DFT results

Task: estimate the HSE result for MgCu2Zn (P4/mmm) (remark: doubtful).
Answer: ⟨vF⟩ 13.40 10⁵ m/s

Q: What does r²SCAN give for TiGe (No. 123) (remark: doubtful)?
A: The ⟨vF⟩ is 4.064 10⁵ m/s.

Q: What does rSCAN give for CuLa (No. 166) (cell parameters taken from SrCu) (remark: doubtful)?
A: The ⟨vF⟩ is 2.649 10⁵ m/s.

Q: What does r²SCAN give for ZrAgZn2 (P4/mmm) (remark: doubtful)?
A: The ⟨vF⟩ is 3.641 10⁵ m/s.

Q: What does r²SCAN give for AlWTaTi (No. 216) (remark: doubtful)?
A: The ⟨vF⟩ is 1.892 10⁵ m/s.

Q: What does r2SCAN+D3(BJ) give for platinum ditelluride (PtTe2) (No. 164) (remark: doubtful)?
A: The ⟨vF⟩ is 5.304 10⁵ m/s.

Q: What does revTPSS give for Cu3Li (No. 25) (cell parameters taken from PdCu3) (remark: doubtful)?
A: The ⟨vF⟩ is 8.427 10⁵ m/s.

Task: estimate the WC result for InAg3 (No. 25) (remark: doubtful: the cells may differ in a second way, such as a distortion that only some of them made, so their differences needn't come from the stated change).
Answer: ⟨vF⟩ 10.31 10⁵ m/s

Q: What does HSE give for MoNi2Ga (P4/mmm) (on the lattice of MoNi2Al) (remark: doubtful)?
A: The ⟨vF⟩ is 5.247 10⁵ m/s.

Q: What does WC give for Ga2LiGe (No. 123) (remark: doubtful)?
A: The ⟨vF⟩ is 12.98 10⁵ m/s.

Task: estimate the MS2 result for PtMoW2 (No. 123) (remark: doubtful).
Answer: ⟨vF⟩ 5.936 10⁵ m/s

Task: estimate the HSE result for Ni2LaGe (No. 166).
Answer: ⟨vF⟩ 5.493 10⁵ m/s

Q: What does mBEEF give for YLa2Mg (No. 119)?
A: The ⟨vF⟩ is 2.540 10⁵ m/s.

Task: estimate the rSCAN result for In2NAs (No. 156) (+3% (10-10) biaxial strain) (remark: doubtful).
Answer: ⟨vF⟩ 3.956 10⁵ m/s

Q: What does optB88-vdW give for L12 AgPt3 (No. 221) (-1% [110] uniaxial strain)?
A: The ⟨vF⟩ is 4.017 10⁵ m/s, the strain energy Es is 0.878 meV/atom and the σ (uniaxial, tension positive) is -1.811 GPa.

Q: What does r²SCAN give for CuAuBa2 (No. 123) (remark: doubtful)?
A: The ⟨vF⟩ is 4.183 10⁵ m/s.

Q: What does DFT-LDA give for AgZn2W (No. 123) (remark: doubtful)?
A: The ⟨vF⟩ is 7.634 10⁵ m/s.

Task: estimate the DFT-LDA result for PtIr (No. 123) (remark: doubtful).
Answer: ⟨vF⟩ 4.202 10⁵ m/s

Task: estimate the r2SCAN+D3(BJ)-ATM result for ZnCuSrBa (No. 160) (remark: doubtful).
Answer: ⟨vF⟩ 3.744 10⁵ m/s

Task: estimate the optB88-vdW result for Ag3Al (Pmm2) (remark: doubtful).
Answer: ⟨vF⟩ 9.064 10⁵ m/s

Task: estimate the optB86b-vdW result for ScNb2Si (P4/mmm) (on the lattice of ScNb2Al) (remark: doubtful).
Answer: ⟨vF⟩ 2.861 10⁵ m/s

Q: What does HSE give for TiAl3 (Pmmm) (remark: doubtful)?
A: The ⟨vF⟩ is 5.503 10⁵ m/s.

Task: estimate the GGA-PBEsol result for Rh2MoW (No. 47) (remark: doubtful).
Answer: ⟨vF⟩ 5.936 10⁵ m/s

Task: estimate the r²SCAN result for ZrPdGa (P-6m2).
Answer: ⟨vF⟩ 4.326 10⁵ m/s, orientationally averaged unscreened plasma frequency 5.155 eV, in-plane Drude plasma frequency 3.623 eV, ħω_p,c 7.312 eV, product of resistivity and electron mean free path, averaged over directions 9.831 10⁻¹⁶ Ω m² and ρλ figure of merit for basal-plane transport 19.35 10⁻¹⁶ Ω m²